First-principles data

At the PBE level, the (001) surface of monoclinic HfO2 in P21/c, No. 14 (d_slab = 7.9 Å) shows an IP of 7.14 eV.
According to PET-OMAD-S (machine-learned potential), Ba3Pb7Ge2 in C2/m, No. 12 (remark: doubtful: the cell and its end members may not have kept one structure) has an excess enthalpy over a mechanical mixture of R-3m BaPb3 and R-3m BaGe3 of 30.73 meV/atom.
At the PET-MAD-S 1.6 (machine-learned potential) level, a Sr-for-Na substitution (SrNa) in NaYS2 in R-3m, No. 166 (1 out of 7) shows a ΔE_sub of -1.34 eV.
According to PBE+D3(BJ), a two-dimensional crystal of In2TeSe in R3m, No. 160 (2-layer stack) (remark: doubtful) has an IP of 5.07 eV.
According to r2SCAN+rVV10, the (11-20) surface of GaAl3AsSb3 in R3m (6.5 Å film) has an electron affinity χ of 4.87 eV.
At the r2SCAN level, Ba2HfZrS6 in P21/c (remark: doubtful) shows a direction-averaged hole mass mh (harmonic mean) of 0.407 m_0.
According to PET-OMAD-S (machine-learned potential), MgCdZnS3 in C2221, No. 20 has a formation energy of -0.95 eV/atom.
According to PBE0, tetragonal GeS2 in I-42d, No. 122 has a calculated E_gap of 4.29 eV. When GeS2 (phase not stated) is measured, the band gap is 3.4 eV.
At the LDA level, the (11-20) surface of MgSnSSe in R3m (7.8 Å film) shows a surface energy per unit area of 0.52 J/m2.
According to LDA, the (110) surface of HfTiGe2Si2 in F222, No. 22 (d_slab = 8.6 Å) has a N(E) within ~0.2 eV of EF of 0.540 states/eV per atom.
According to PET-OMat-S (machine-learned potential), the (11-20) surface of RhCo in P-6m2, No. 187 (d_slab = 5.3 Å) has a surface energy per unit area of 2.39 J/m2.
According to PBEsol, Cd3HgSeTe3 in R3m, No. 160 has an average volume per atom of 32.9 Å^3/atom.
According to revPBE+D3(BJ), a two-dimensional crystal of Bi2Sb2SeS5 (remark: doubtful) has an IP of 5.98 eV.
At the HSE06@PBE level, the (110) surface of hafnon (HfSiO4) (d_slab = 7.0 Å) shows an IP of 9.14 eV.
According to PBE+D3, K2RbBi in Fm-3m, No. 225 has a formation energy of -0.39 eV/atom.
According to PBE, a two-dimensional crystal of SnGeTeSe has a mixing enthalpy ΔH_mix with respect to SnGeSe2 and SnGeTe2 in the same 2D structure of 10.86 meV/atom.